PET-MAD-S 1.6 (machine-learned potential) gives TiCu (P4/nmm, #129) (biaxial ε∥ = -1.5%, (001) plane) (remark: without LO-TO splitting) a highest optical phonon frequency at Γ of 304 cm⁻¹.

MACE-MPA-0 (machine-learned potential) gives CSi₂O₆ (C222, #21) (remark: without LO-TO splitting) a highest optical phonon frequency at Γ of 1206 cm⁻¹.